Within binary-encounter-Bethe (BEB) theory on G0W0 levels//ωB97X-D3(BJ), gaseous BCl3(NHMe2) (name: trichloro(dimethylamine)boron) (remark: this method missed its lab check) is found to have a peak total electron-impact ionisation cross-section of 20.8 Å².

Within r²SCAN with half a core hole, an O atom (neighbours Ga at 1.80 Å (which has 4 O), Ga at 2.04 Å (5 O), In at 2.14 Å (6 O)) in In-Ga-Zn oxide (amorphous, 1:4:1 metal atomic ratio) (non-defective cell, melt-quench realization 1, spectrum broadened by 1 eV, photon energies calibrated using the experimental ZnO peak) (remark: not checked against measurements; a learned potential made the glass) is found to have an O K-edge XANES peak height (absolute cross section, peak 1 of 4) of 1.12 Mb, an oxygen K-edge photoabsorption cross section at peak 2 of 4 of 0.91 Mb, a σ_abs at the 3rd of 4 O K-edge peaks of 0.79 Mb and an absolute height of the 4th of 4 oxygen K-edge XAS peaks of 0.52 Mb.

Within r²SCAN+rVV10, a free-standing (001) slab of monoclinic (P21/c) HfO2 with 6 cation layers (2×1 in-plane supercell, bare slab, 1 Mg replacing Hf plus 1 O vacancy in a 53 Å² cell, dopants in the film's middle layers) (remark: not checked against measurements) is found to have a mean change on doping in the bond vectors of cation layer 1, counted from the surface, mean of both faces of 0.05 Å, a mean change on doping in the bond vectors of cation layer 2, counted from the surface, mean of both faces of 0.10 Å and a mean change on doping in the bond vectors of cation layer 3, counted from the surface, mean of both faces of 0.25 Å.

Within r²SCAN+rVV10, the band of the skeletal bend at C bonded to two C, O and Ru (mixed with the skeletal bend at CH bonded to two C and Ru; the highest in wavenumber of 4 such; one mode per cell) at the reacting site after the step Cu(acac)2 → Cu(acac)* + acac* on clean Ru(0001) (1.0 nm² per periodic cell) (remark: not checked against measurements; the product may have lower forms) is found to have an infrared band strength per cell for out-of-plane polarisation of 5.7 km/mol.

Within r²SCAN+rVV10, an unsupported (0001) nanosheet of 6 cation layers taken from the wurtzite polymorph of GaN (P6_3mc) (2×2 slab, Cl⁻ on the positive side and H⁺ on the negative side, each at a coverage of 1 per 35 Å²) (remark: not checked against measurements; without spin, though a triplet is lower in r2SCAN+rVV10; includes the effect of the field from its faces' net charge; it may have no barrier to the lower form; only metastable) is found to have an excess stress per surface in the direction of the 6.37 Å cell edge (positive values tensile) of -2.63 N/m, an excess in-plane normal force per unit width per face perpendicular to the 6.37 Å cell edge (positive in tension) of -2.46 N/m and an excess shear stress per face along the 6.37 Å cell edge (absolute value) of 0.00 N/m.

Within DFT-HSE06, Cu on the La site in A-type lanthanum(III) oxide (spin magnetic moments of 0 and 1 μB in charge states 0 and -1, respectively) (remark: it has rearranged away from the named sites) is found to have an acceptor level (0/-) above E_v of 1.51 eV and an acceptor level (0/-) below E_c of 3.72 eV.

Al(CH3)2Cl* → Al(CH3)2* + Cl* on Al/Ir-terminated IrAl(110) with 7.8 Cl per nm² already adsorbed (slab cell with a surface area of 1.02 nm²) was studied in optB88-vdW//rev-vdW-DF2 (remark: the same calculation in rev-vdW-DF2 missed its lab check on clean surfaces' barriers; the layer rearranges into a higher form than its reference, and a lower one may exist; no saddle was found on the path), where its energy of the highest point on the proposed path relative to the gas-phase reactant equals 2.18 eV.

Within DFT-r2SCAN, an O atom (bonded to 2 Ga and 2 Zn; to 1 In and 2 Ga without the defect; 2.35 Å from the defect) at interstitial H (charge -1; as H on metal; nearest metals In at 1.8 Å, Ga at 1.9 Å, Ga at 2.7 Å, Ga at 3.2 Å and In at 3.2 Å) in In-Ga-Zn oxide (amorphous, 2:1:1 metal atomic ratio) (remark: such values missed their lab check; a learned potential made the glass; the structure isn't a minimum in HSE06; usually not the lowest form at this charge; includes a lasting rearrangement of the glass) is found to have a ¹⁷O C_Q of -2.10 MHz and an electric-field-gradient (EFG) asymmetry η of 0.34.

CCCHCHO* → CHCHCC* + O* on Rh(100) was studied in rev-vdW-DF2 (remark: this method missed its lab check), where its activation energy from the adsorbed reactant equals 1.21 eV.

The reaction H2(g) → H* + H* (dissociative adsorption; H goes to the N rest atom and H to the In adatom) at an adatom and the nearest rest atom (bare In and bare N) on InN(000-1)-(2×2)-In_ad, clean surface (in-plane supercell area 1.30 nm²) was studied in transition-state theory on rev-vdW-DF2//r²SCAN+rVV10 (remark: r2SCAN+rVV10 missed its lab check on barriers), where its log10 of the gas-surface reaction rate in s⁻¹ per free site at a reactant gas pressure of 1 Torr and 400 °C equals 2.3, its log10 of the gas-surface reaction rate in s⁻¹ per free site at a reactant gas pressure of 1 Torr and 550 °C equals 2.5 and its log10 of the gas-surface reaction rate in s⁻¹ per free site at a reactant gas pressure of 1 Torr and 700 °C equals 2.7.

Within DFT-r2SCAN, an O atom (bonded to 5 Zn; to 4 Zn without the defect; 3.56 Å from the defect) at an O vacancy (charge +2; the missing O was bonded to 4 Zn; nearest metals Zn at 2.3 Å, Zn at 2.4 Å, Zn at 2.6 Å, Zn at 3.3 Å and Zn at 3.4 Å) in amorphous Ga-Zn-O with Ga:Zn = 1:5 (remark: not checked against measurements; a learned potential made the glass; without the cell's charged background, about 0.2 eV higher per unit of positive charge; with the core hole its sign may differ) is found to have an O 1s XPS binding energy shift (initial-state approximation) referenced to the mean of all O sites in the defect-free film of -0.42 eV and an O 1s binding energy shift in the initial-state approximation, relative to the same atom without the defect of 0.02 eV.

Within optB88-vdW//rev-vdW-DF2, N(CH3)2* + SiCl* formation from SiClN(CH3)2* on the (210) plane of HfSi with a terminating Si layer (unit cell edges b < c < a) (remark: not checked against measurements) is found to have a ΔE_rxn (species adsorbed separately) of 0.42 eV.

a lone Cr adatom at a square-microfaceted A step on Ag(111) was studied in r²SCAN+rVV10, where its energy at the lower step edge relative to the terrace equals -0.590 eV.

Within PBEsol on r²SCAN geometries, Fe diffusion via vacancies in iridium dioxide (space group P42/mnm, tetragonal) (substitutional on the Ir site, paired with an Ir vacancy, chemical potentials limited by the elemental phases or spontaneous vacancy formation, competing compounds neglected) (remark: the same calculation in r2SCAN missed its lab check; a saddle isn't fully relaxed; a lower path may be missing; diffusion in real samples may be far faster) is found to have a diffusion activation energy at the equilibrium vacancy concentration under Ir-rich conditions of 6.96 eV and a diffusion activation energy at the equilibrium vacancy concentration under O-rich conditions of 4.31 eV.

Within r²SCAN with HSE06 band edges, Fe on the Ga site in ordered Ga0.875Al0.125As (space group F-43m, cubic) (ordered-alloy host, defect on the 24g position with 4 As neighbours (mean distance 2.46 Å), pure elements as chemical-potential references, Δμ = 0) (remark: not checked against measurements) is found to have a formation energy (E_F = E_g/2) of 1.61 eV and a ground-state defect charge for E_F − E_V = E_g/2 of -1 e.

an O vacancy with 2 added H near the interface of Al2O3 on Ga-terminated GaAs(001) (0.1 Å into the amorphous Al2O3 from interface 1, the upper cation-terminated (001) face of GaAs against Al2O3) was studied in DFT-HSE06 (remark: one site in one model), where its total spin magnetisation in charge state +2 equals 0.00 μ_B.

Interstitial B in rutile GeO2 (space group P42/mnm) (charge +3, no free-carrier scattering, averaged over directions) was studied in r²SCAN + T-matrix and Boltzmann transport (remark: this method missed its lab check on dopants that give free carriers; the defect's scattering is probably a little low), where its defect density threshold for 10% suppression of κ_ph at room temperature equals 2e+19 per cm³ and its defect density threshold for 50% suppression of κ_ph at room temperature equals 2.9e+20 per cm³.

An H on metal at interstitial H (charge -1) in In-Ga-Zn oxide (amorphous, 1:1:2 metal atomic ratio) was studied in DFT-r2SCAN (remark: such values missed their lab check, which had only other elements; a learned potential made the glass; some sites include a lasting rearrangement of the glass; most sites probably have a lower form), where its average absolute value of C_Q(²H) across 33 sites equals 0.060 MHz, its smallest absolute ²H quadrupole coupling constant C_Q among 33 sites equals 0.031 MHz, its highest absolute value of C_Q(²H) across 33 sites equals 0.108 MHz, its 1σ dispersion in the magnitude of C_Q (e²qQ/h) for ²H over 33 sites equals 0.021 MHz, its mean magnitude of the nuclear quadrupole coupling constant C_Q of ²H over the 8 sites bonded to 1 Ga and 1 Zn equals 0.069 MHz and its mean magnitude of the nuclear quadrupole coupling constant C_Q of ²H over the 4 sites bonded to 1 In and 1 Ga equals 0.073 MHz.

inward diffusion of O at the Si-terminated C49-TiSi2(021) surface (axes a < c < b, the most weakly bound atom of an adsorbed layer of 4.9 O atoms/nm² (4 per cell), with the others left on the surface, from its most stable site on the surface to that up to 2.37 Å deep) was studied in rev-vdW-DF2 + harmonic transition-state theory (remark: not checked against measurements; the real surface would probably be partly covered by its own adatoms), where its decadic logarithm of the 200 °C rate coefficient in s⁻¹ equals -9.9, its decadic logarithm of the 300 °C rate coefficient in s⁻¹ equals -5.9 and its decadic logarithm of the 400 °C rate coefficient in s⁻¹ equals -3.0.

P on the O site in beta-gallia (space group C2/m, monoclinic) (O site in a shell of 4 Ga, mean radius 2.01 Å, charge states +4 and +3 with net moments of 1 μB and 0 μB respectively) was studied in HISS (remark: it has rearranged away from the named sites; one charge is never the lowest (negative U); the same atoms are lower as another defect; an unsure charge correction; one vibration describes it poorly; such values missed their lab check), where its Huang–Rhys factor for lattice relaxation after the charge-state change +3 → +4, evaluated in charge state +4 equals 46, its energy of the effective phonon mode at charge +4, 1D configuration coordinate for the +4/+3 transition equals 27 meV, its Huang–Rhys factor for lattice relaxation after the charge-state change +4 → +3, evaluated in charge state +3 equals 66, its energy of the effective phonon mode at charge +3, 1D configuration coordinate for the +4/+3 transition equals 28 meV and its full width at half maximum of the emission band at 0 K for electron capture at charge +4 equals 0.43 eV.

Within HSE06 on r²SCAN geometries, an O atom (neighbours Zn at 1.92 Å (which has 4 O), In at 2.12 Å (4 O), In at 2.31 Å (4 O), In at 2.32 Å (6 O); 3.49 Å from the defect) at an O vacancy holding one H (charge 0; as H on metal; the missing O was bonded to 3 In; nearest metals In at 2.3 Å, In at 2.3 Å, In at 3.0 Å, Zn at 3.2 Å and Ga at 3.2 Å) in low-density amorphous InGaZnO4 (4.75 g/cm³) (remark: not checked against measurements; a learned potential made the glass; this form is never the stable one in HSE06) is found to have a ¹⁷O isotropic hyperfine coupling constant of -114 MHz, a smallest-magnitude principal value of the ¹⁷O hyperfine tensor of -96.0 MHz, an intermediate-magnitude principal value of the ¹⁷O hyperfine tensor of -97.0 MHz and a largest-magnitude ¹⁷O A-tensor principal component of -148 MHz.

the reaction MoBr4(g) + 4 SiH2I2(g) → MoSi2(s) + 2 SiBr2(g) + 8 HI(g) was studied in ωB97M-V with measured sublimation enthalpies and rev-vdW-DF2's formation energy of the solid (remark: this method missed its lab check), where its ΔH_rxn(298 K) equals 2.85 eV.

A surface Hf atom (bonded to 6 O, and to N of the adsorbate; 1.5 Å below the adsorbate-free surface's top heavy atom) beside intact adsorbed HNEt2 on hydroxylated monoclinic HfO2(-111), with 2.3 terminal OH and 2.3 bridging OH per nm² (coverage 0.76 per nm²) was studied in r²SCAN ΔSCF on r²SCAN+rVV10 geometries (remark: its lab check passed, but had no case like this; less sure for a transition metal in a compound), where its Hf 4f7/2 BE shift from the substrate signal equals 0.16 eV, its initial-state contribution to the substrate-referenced hafnium 4f7/2 binding-energy shift equals 0.11 eV and its Hf 4f7/2 final-state shift vs. the substrate line equals 0.05 eV.

An ordered monolayer of the carboxylic acid C12H24O3 (R-COOH → RCOO* + ½ H2, R = 11-hydroxyundecyl) on clean Mo(110) was studied in BEEF-vdW on rev-vdW-DF2 geometries (remark: not checked against measurements; a small difference, which magnifies errors; at one density or more, a carboxylate has bent over, and binds through its carbon too), where its grafting energy per additional molecule between grafting densities of 4.09 and 4.77 nm⁻² (negative = favourable) equals -2.7 eV.

m-phase Hf0.5Zr0.5O2 (P21/c) containing barium at 3.12% and tantalum at 6.25% of all cations (stress-free, Zr15Hf14Ta2BaO64 SQS supercell, one configuration) was studied in DFT-PBEsol (remark: not checked against measurements), where its ε_∞ (mean) equals 5.21.

The etch step (*O)3SiCl + HF(g) + HF(g) → (*O)2SiClF + *OH + HF(g) (HF breaking the Si-O back bond, with a second HF as the proton's relay) on SiO2(101) (α-cristobalite, 4.9 Cl/nm²) (A_cell = 1.63 nm²) was studied in r²SCAN+rVV10 (remark: this method missed its lab check on barriers; a better way to the gas may need less), where its overall E_a (max. rise from any state to a later one, incl. desorption) equals 1.16 eV.

Within DFT-HSE06, interstitial Si in 4H-SiC (space group P63mc) (4H polytype, charge +1, spin 1/2, about C1 symmetry, nucleus: Si with 4 C at 1.82 to 2.02 Å and 1 Si at 2.36 Å, with the most spin) (remark: this charge is never the stable one; probably depends on the cell's size; sensitive to the k-mesh) is found to have a site spin magnetisation (Voronoi-cell integration) of 0.068 electrons, an integrated s spin density inside the atomic PAW sphere of 0.003 electrons, a local p-channel spin population (PAW-sphere projection) of 0.018 electrons and an atomic d spin population ρ_d (PAW sphere) of 0.006 electrons.

A surface Ti atom (bonded to H and 9 Ti, and to 2 O and C of the adsorbate; 0.5 Å above the adsorbate-free surface's top heavy atom) beside reacted acetylacetone (enol) (split into C5H7O (on Ti), O (on Ti) and H (on Ti)) on clean Ti(0001) (coverage 0.84 × 10¹⁴ cm⁻²) was studied in PBEsol ΔSCF on r²SCAN+rVV10 geometries (remark: its lab check passed, but had no case like this; other products may be lower), where its Ti 2p3/2 binding energy (referenced to the Fermi level, calibrated to one measured line) equals 454.23 eV and its Ti 2p3/2 BE shift from the substrate signal equals 0.49 eV.

Within DD-r²SCAN + one-dimensional multiphonon theory with HSE06 coupling, the complex formed by a Ge substitutional and a Si self-interstitial in diamond cubic elemental silicon (total magnetization (μB): 1 for q = +1, 0 for q = 0, metastable minimum for q = 0) (remark: one charge is never the lowest (negative U); it has rearranged away from the named sites; one vibration describes it poorly; from an extrapolated curve; other routes probably dominate; such values missed their lab check badly, and real capture can be far faster) is found to have a direct multiphonon electron capture cross-section at room temperature, charge state +1 of 1.3e-15 cm².

A Zr atom (bonded to 4 Cl, and to 2 N of the surface) of intact adsorbed ZrCl4 on AlN (10-10) face with all top aluminum sites singly occupied by NH2 and all top nitrogen sites singly occupied by hydrogen (coverage 1.08 × 10¹⁴ cm⁻²) was studied in r²SCAN ΔSCF on r²SCAN+rVV10 geometries (remark: not checked against measurements; less sure for a transition metal in a compound), where its ΔE_B(Zr 3d5/2) relative to Zr bound to 4 Cl in ZrCl4(g) equals -3.15 eV, its initial-state Zr 3d5/2 chemical shift referenced to Zr bonded to 4 Cl atoms in the free ZrCl4 molecule equals -1.98 eV and its final-state component ΔE_final of the Zr 3d5/2 shift from Zr bonded to 4 Cl in ZrCl4 gas equals -1.17 eV.

Within DFT (LDA), rock-salt SrO with 4 Be for Sr in 16 formula units (one quasi-random cell, stress-free, space group P1, pseudocubic axes a ≤ b ≤ c) (remark: the same calculation in PBEsol on the r2SCAN+rVV10 structure missed its lab check) is found to have an a-axis high-frequency permittivity ε_∞ of 3.52, an ε_∞ (E ∥ b) of 3.58 and a c-axis electronic dielectric constant of 3.51.

A surface O atom (bonded to H and 2 Al; donating an H bond to O; level with the adsorbate-free surface's top heavy atom) beside reacted acetic acid (split into C2H3O2 (on Al) and H (on O)) on bare amorphous Al2O3 substrate (coverage 0.90 × 10¹⁴ cm⁻²) was studied in r²SCAN ΔSCF on r²SCAN+rVV10 geometries (remark: one small patch, and a learned potential made the glass; other products may be lower), where its O 1s BE (vs. E_vac of the adsorbate-free surface, one-point calibration to experiment) equals 537.83 eV, its O 1s BE shift from the substrate signal equals 0.96 eV, its initial-state contribution to the substrate-referenced oxygen 1s binding-energy shift equals 0.40 eV and its O 1s final-state shift vs. the substrate line equals 0.56 eV.